{"compound": "GaN", "system": "V_Ga, charge state -3", "method": "HSE06 hybrid DFT", "remark": "a lower structure may have been missed; this charge state may not be the stable one", "distance from the vacant site to N (the 3 nearest N) [Å]": 2.10, "distance from the vacant site to N (the 4th nearest N) [Å]": 2.17}